First-principles data

Compound & Symmetry & Case & Method & Result \\
\hline
Si3N4 & - & recoiling N atom, β-Si3N4 structure, off the threefold axes, bonded to 3 Si, 182-atom cell at 0 K, kicked along [-0.5 1 -0.5 -0.02], 62° from pointing at a bonded neighbour, on a line that passes 0.0 Å from the N atom 4.8 Å ahead & r2SCAN molecular dynamics & highest kinetic energy reached by any atom except the primary knock-on atom after a recoil of 11.9 eV 0.9 eV; highest kinetic energy reached by any atom except the primary knock-on atom after a recoil of 14.3 eV 1.1 eV; highest kinetic energy reached by any atom except the primary knock-on atom after a recoil of 17.2 eV 1.5 eV; highest kinetic energy reached by any atom except the primary knock-on atom after a recoil of 20.6 eV 2.9 eV; highest kinetic energy reached by any atom except the primary knock-on atom after a recoil of 24.8 eV 5.7 eV; highest kinetic energy reached by any atom except the primary knock-on atom after a recoil of 27.1 eV 7.2 eV \\
Al2O3 & - & recoiling Al atom, corundum structure, bonded to 6 O, 190-atom cell at 0 K, kicked about 3° off [10-10], 37° from pointing at a bonded neighbour, on a line that passes 0.6 Å from the Al atom 2.7 Å ahead & r2SCAN molecular dynamics & highest kinetic energy reached by any atom except the primary knock-on atom after a recoil of 11.9 eV 1.8 eV; highest kinetic energy reached by any atom except the primary knock-on atom after a recoil of 17.2 eV 3.2 eV; highest kinetic energy reached by any atom except the primary knock-on atom after a recoil of 20.6 eV 4.3 eV; highest kinetic energy reached by any atom except the primary knock-on atom after a recoil of 24.8 eV 5.7 eV; highest kinetic energy reached by any atom except the primary knock-on atom after a recoil of 29.7 eV 7.6 eV; highest kinetic energy reached by any atom except the primary knock-on atom after a recoil of 35.7 eV 10.2 eV \\
Ge & Fd-3m, No. 227 & recoiling Ge atom, bonded to 4 Ge, 144-atom cell at 0 K, kicked about 3° off [111], 3° from pointing at a bonded neighbour, on a line that passes 0.1 Å from the Ge atom 2.5 Å ahead & r2SCAN molecular dynamics & highest kinetic energy reached by any atom except the primary knock-on atom after a recoil of 6.91 eV 4.5 eV; highest kinetic energy reached by any atom except the primary knock-on atom after a recoil of 8.29 eV 5.5 eV; highest kinetic energy reached by any atom except the primary knock-on atom after a recoil of 9.95 eV 6.9 eV; highest kinetic energy reached by any atom except the primary knock-on atom after a recoil of 10.9 eV 7.7 eV; highest kinetic energy reached by any atom except the primary knock-on atom after a recoil of 11.9 eV 8.5 eV \\
Si & Fd-3m, No. 227 & recoiling Si atom, bonded to 4 Si, 144-atom cell at 0 K, kicked along [1 0.28 0.54], 26° from pointing at a bonded neighbour, on a line that passes 1.0 Å from the Si atom 2.1 Å ahead & r2SCAN molecular dynamics & highest kinetic energy reached by any atom except the primary knock-on atom after a recoil of 6.91 eV 3.0 eV; highest kinetic energy reached by any atom except the primary knock-on atom after a recoil of 8.29 eV 3.4 eV; highest kinetic energy reached by any atom except the primary knock-on atom after a recoil of 9.95 eV 4.0 eV; highest kinetic energy reached by any atom except the primary knock-on atom after a recoil of 11.9 eV 4.8 eV; highest kinetic energy reached by any atom except the primary knock-on atom after a recoil of 14.3 eV 5.7 eV; highest kinetic energy reached by any atom except the primary knock-on atom after a recoil of 17.2 eV 6.7 eV \\